Calculated properties

Calculations on Al3Sc [Pm-3m] (L12 structure, in compression along [100], other stresses relaxed) with PBEsol yield a true compressive stress (at 0.8% compressive strain) of 1.49 GPa, a true compressive stress (at 2% compressive strain) of 3.75 GPa, a true compressive stress (at 4% compressive strain) of 7.49 GPa, a true compressive stress (at 6% compressive strain) of 11.1 GPa, a true compressive stress (at 8% compressive strain) of 14.4 GPa and a true compressive stress (at 10% compressive strain) of 17.2 GPa.
Calculations on a near-interface O vacancy complexed with 2 H atoms at a-Al2O3/β-Ga2O3(-201) (0.7 Å from interface 2 on the amorphous Al2O3 side) with HSE06 (remark: one site in one model; the passivant doesn't stay bonded at the defect; its depth differs with its charge) yield a net spin moment (charge state +3) of 1 μB and a largest Hirshfeld spin of one atom, on Ga (charge state +3) of 0.22 μB.
Calculations on a freestanding (0001) thin film (t = 0.72 nm) of TaN [P-6m2, hexagonal] (5-atomic-layer slab, Ta termination on both surfaces, ordered H overlayer adsorbed on the upper one at a coverage of 6.7 atoms/nm², 300 K, current ∥ [11-20], atomic-sphere projection) with r²SCAN (remark: magnetic here, unlike the bulk, perhaps spuriously; functionals differ widely on its moments; not relaxed again in its lowest spin state; another spin state competes) yield a share of the ballistic conductance (on the adsorbed H) of 0.0 %, a share of the ballistic conductance (layer 1 from the top, Ta) of 13.6 %, a share of the ballistic conductance (layer 2 from the top, N) of 1.2 %, a share of the ballistic conductance (layer 3 from the top, Ta) of 7.3 %, a share of the ballistic conductance (layer 4 from the top, N) of 3.0 % and a share of the ballistic conductance (layer 5 from the top, Ta) of 74.9 %.
With r²SCAN molecular dynamics, we obtain for one impact of a neutral 5 eV Cl atom on Cl-terminated Si(100)-(2×1) (one Cl per dimer atom) (straight down the normal, aimed 1.91 Å off the Si atom sitting 1.2 Å below the top and 0.14 Å off the Si atom sitting 2.5 Å below the top, slab at 0 K, depth measured downward from the host's highest atom, negative above) (remark: one trajectory, not a mean) a depth of the projectile (at 1.3 fs) of -4.57 Å, a depth of the projectile (at 13 fs) of -3.94 Å, a depth of the projectile (at 24.9 fs) of -3.31 Å, a depth of the projectile (at 37.2 fs) of -2.68 Å, a depth of the projectile (at 50 fs) of -2.05 Å and a depth of the projectile (at 62.9 fs) of -1.42 Å.
Calculations on Os solute in RuSi [Pm-3m, cubic] (rich limits from the elemental reference phases or the onset of spontaneous vacancy formation, neglecting secondary compound phases) with PBEsol on r²SCAN geometries (remark: the same calculation in r2SCAN missed its lab check; this route is in doubt) yield an equilibrium activation energy of diffusion by Ru vacancies, from its most stable site (Ru-rich) of 6.06 eV and an equilibrium activation energy of diffusion by Ru vacancies, from its most stable site (Si-rich) of 5.14 eV.
With r²SCAN, we obtain for Sn on Si's site at the Si core of the basal 90° Shockley partial in SiC [P63mc] (4H polytype, Burgers vector 1/3⟨1-100⟩, line along ⟨11-20⟩, glide plane (0001), core structure: glide set, with the single-period reconstruction, one defect per 12.3 Å of line) (remark: this method missed its lab check in Si) a binding energy to the dislocation (positive if they attract, charge 0) of 0.81 eV.
Calculations on solid Y(C15H26NSi)(C4H14NSi2)2 (C15H26NSi has SMILES Cc1c(C)c(C)[c-]([Si](C)(C)N2CCCC2)c1C, C4H14NSi2 has SMILES C[SiH](C)[N-][SiH](C)C) (P21/c phase, molecular solid, 4 formula units in each primitive cell) with r²SCAN+rVV10//rev-vdW-DF2 (remark: the same calculation in rev-vdW-DF2 missed its lab check on differences between like compounds) yield a static sublimation energy (no vibrations) of 169.7 kJ/mol and a sublimation enthalpy at 298 K (estimated as the static energy minus 2RT) of 164.7 kJ/mol.
Calculations on the gas-phase ligand exchange between Pt(acac)2 and BCl3 yielding Pt(acac)Cl and BCl2OC(CH3)(CHC(CH3)(O)) (acac: acetylacetonate) with ωB97M-V//ωB97X-D3(BJ) (remark: not checked against measurements) yield a reaction enthalpy at 298 K of 8.5 kJ/mol, a Gibbs energy of reaction at 100 °C and 1 bar of -10.7 kJ/mol, a Gibbs energy of reaction at 200 °C and 1 bar of -15.9 kJ/mol, a Gibbs energy of reaction at 300 °C and 1 bar of -21.1 kJ/mol and a Gibbs energy of reaction at 400 °C and 1 bar of -26.3 kJ/mol.
Calculations on Cr replacing Sn (Cr_Sn) in rutile SnO2 [P4_2/mnm, tetragonal] (total spin moment of 1 μB in the +1 charge state and 2 μB in the 0 charge state) with HISS (remark: the spin is unsure; such values missed their lab check) yield an emission width at 0 K (electron capture at charge +1) of 0.56 eV.
Calculations on the Al-Mo pair (Al_In–Mo_In) in bixbyite In2O3 [Ia-3, cubic] (charge +2, spin 1/2, on the In site with 6 O at a mean 2.18 Å and the In site with 6 O at a mean 2.19 Å, about C1 symmetry, nucleus: O with 1 Mo at 1.94 Å and 3 In at 2.28 to 2.38 Å, 1.94 Å from the atom with the most spin) with HSE06 yield a principal ¹⁷O hyperfine value (smallest in size) of 4.88 MHz, a principal ¹⁷O hyperfine value (middle in size) of 6.78 MHz, a principal ¹⁷O hyperfine value (largest in size) of -17.0 MHz and a core-polarization part of the isotropic ¹⁷O hyperfine coupling of 3.77 MHz.
Calculations on Mn replacing Ti (Mn_Ti) in anatase TiO2 (charge +1, spin 2, about Cs symmetry, nucleus: O with 3 Ti at 1.92 to 2.00 Å, 4.27 Å from the atom with the most spin, mean of 2 alike) with HSE06 (remark: a lower, rearranged state exists; a state with opposed spins is lower; the ground state is unsure) yield a principal ¹⁷O hyperfine value (smallest in size) of -0.40 MHz, a principal ¹⁷O hyperfine value (middle in size) of -0.42 MHz, a principal ¹⁷O hyperfine value (largest in size) of -5.30 MHz and a core-polarization part of the isotropic ¹⁷O hyperfine coupling of 1.26 MHz.
Calculations on the reaction Ti(C6H6)2* → Ti(cyclo[CCHCHCHCHCH])(C6H6)* + H* on Si-terminated C54-TiSi2(111) precovered with 13.2 H per nm² (surface cell area 1.82 nm²) with harmonic transition-state theory on RPBE//rev-vdW-DF2 (remark: the layer has a lower arrangement that the search missed; the surface itself rearranges; counts from the reactant's rearranged layer; the search may have missed a lower arrangement of the layer; may include a further rebuilding of the surface; any barrier to entering the layer is left out; may be too fast, as any rise to the separated fragments isn't counted) yield a log10 of the reaction probability per collision from the gas (300 °C, if the layer doesn't block it) of -17.8.